Computed values

LAK + Landauer transport predicts that the Ti-terminated rock-salt TiN(111) / Al-terminated θ-CuAl2(110) junction (listed from the bottom up, matched at 19:7 surface cells, strained by up to 1.4%, each crystal's close-packed rows turned from the last one's by 10°) (remark: the same calculation in r2SCAN missed its lab check on sharp joins of pure metals; an idealized interface; may not be converged) has a specific resistance of 2.15 fΩ m², a mean electron reflection probability (incident from the lower TiN) of 75.5 %, a mean electron reflection probability (incident from the upper CuAl2) of 63.7 % and a Landauer conductance per area of 0.3231 ×10¹⁵ S/m².